Computed values

[r2SCAN] monoclinic RbSbO2 (C2/c): volume per atom = 21 Å^3/atom
[LDA] monoclinic TeSbI (P21/m): highest Γ-point phonon frequency of the simulation cell = 177.3 cm-1
[r²SCAN+D4] TlLiCd3O4 (Cm) (remark: doubtful: it includes the strain energy of another functional's geometry): ΔHf = -1.2 eV atom⁻¹
[HSE06] orthorhombic WMoIrAl (Pmmm): density of electronic states g(E) within roughly 0.2 eV on either side of the Fermi level = 0.313 states/eV per atom
[HSE06] Zn4Cu2Ga (I4/mmm): density of electronic states g(E) within roughly 0.2 eV on either side of the Fermi level = 0.205 states/eV per atom
[HSE12] orthorhombic Ga2AlPSb2 (Imm2): computed bandgap energy = 1.2 eV
[PBEsol] HfNiCuIn (F-43m): ΔHf = -0.3 eV atom⁻¹
[PET-MAD-S 1.6+D3(BJ) (machine-learned potential)] CdZn7S8 (P3m1): isotropic average of the lattice thermal conductivity tensor at 300 K = 12.95 W/mK, basal-plane (⊥ c) lattice thermal conductivity at T = 300 K = 15.18 W/mK, c-axis lattice thermal conductivity at 300 K = 8.493 W/mK, average κL at 300 K (isotopically pure) = 14.14 W/mK
[HISS+SOC] tetragonal CdIn2SnAs4 (I-42m): volume per atom = 28 Å^3/atom
[GLLB-SC] monoclinic As4Se3Te3 (Cm): computed smallest valence-to-conduction band gap at the same k-point = 0.748 eV
[vdW-DF3-opt2] tetragonal Cs2Cd2F4BrCl (I4mm): ΔHf = -2.2 eV atom⁻¹
[r²SCAN+D3(BJ)] RuNO2F6 (Cmmm), at 1.5 GPa (remark: without LO-TO splitting): highest Γ-point phonon frequency = 2454 cm-1
[r²SCAN0] tetragonal RbCdPO4 (I-4): computed bandgap energy = 6.0 eV
[r2SCAN] tetragonal SrAg5Cd (I-4m2), cell parameters taken from SrAg5In: computed bandgap energy = 0.0 eV
[HSE06] tetragonal La2SnSe (P4/mmm): volume per atom = 32 Å^3/atom
[PBEsol+D3] rhombohedral Ca3Al2Te6 (R3), (0001)-plane biaxial strain: -2%: computed smallest valence-to-conduction band gap at the same k-point = 1.250 eV
[PBEsol] tetragonal BaAg2Sn2 (I4/mmm), (100)-plane biaxial strain: +1.5% (remark: without LO-TO splitting): highest Γ-point phonon frequency = 148 cm-1
[PBEsol] orthorhombic Sc3HfN4 (Cmmm): compression modulus = 231 GPa
[PBEsol] monoclinic Cu4Hg2SiGeS8 (Pm): reciprocal of the direction-averaged inverse hole effective mass = 0.282 mₑ, Voigt–Reuss–Hill shear modulus = 29.86 GPa, Young's modulus E in the Hill approximation = 79.81 GPa, highest Γ-point phonon frequency of the simulation cell = 493.5 cm-1, excess enthalpy over a mechanical mixture of Pmn21 Cu2HgSiS4 and Pmn21 Cu2HgGeS4 = 0.812 meV atom⁻¹, Voigt-Reuss-Hill Poisson ratio ν_VRH = 0.336
[r2SCAN] orthorhombic Ir5Pt (Cmmm): volume per atom = 14 Å^3/atom
[HSE06] YRhPdZn (F-43m): ΔHf = -0.9 eV atom⁻¹
[HISS] MgTi2O4 (Cmcm) (remark: doubtful: it relaxed to a cell whose proportions differ from the given one's by over 8%): volume per atom = 10 Å^3/atom
[PBEsol] monoclinic Li2MgThTe4 (P2/m): Voigt–Reuss–Hill shear modulus = 18.97 GPa, Young's modulus E in the Hill approximation = 48.22 GPa, Voigt-Reuss-Hill Poisson ratio ν_VRH = 0.271, polycrystalline longitudinal sound velocity = 3.203 km/s, vt (polycrystal) = 1.794 km/s
[PBEsol] monoclinic Ba2Sr2AsSe2I (P2/m): volume per atom = 35 Å^3/atom
[r2SCAN] monoclinic In2GaAlP3Bi (Cm) (remark: doubtful: the gap is so narrow that the bands may be inverted): CBM effective mass = 0.07 mₑ
[r2SCAN] cubic Ga4SbAs3 (P-43m): computed bandgap energy = 0.4 eV; vs observed: GaAs0.75Sb0.25 (alloy, F-43m): band gap = 1.08 eV (film, 300 K, photoemission)
[TPSS] orthorhombic CaPdO3 (Cmcm): computed bandgap energy = 0.8 eV
[RPA@PBEsol] cubic Ti2CoAl (F-43m) (remark: doubtful: it includes the strain energy of another functional's geometry): ΔHf = -0.2 eV atom⁻¹
[HSE06] tetragonal CaMgPt2Al (I-4m2) (remark: without LO-TO splitting): highest Γ-point phonon frequency = 335 cm-1
[PBEsol] tetragonal TaNi6Al (P4/mmm): lowest q = 0 optical phonon frequency ν_opt (minus sign if imaginary) = 144.5 cm-1
[WC+SOC] tetragonal Ti3NbPd2 (P4/mmm): computed bandgap energy = 0.0 eV
[PBEsol] MnIn (P6/mmm): volume per atom = 19 Å^3/atom